First-principles data

formula	space group	method	result
B2 CoAl	-	WC	density of states within about 0.2 eV of the Fermi level 0.409 states/eV per atom; mean Fermi velocity 2.908 10⁵ m/s
orthorhombic HfAg5Sn2 intermetallic	Pmm2, no. 25	vdW-DF-C09	density of states within about 0.2 eV of the Fermi level 0.430 states/eV per atom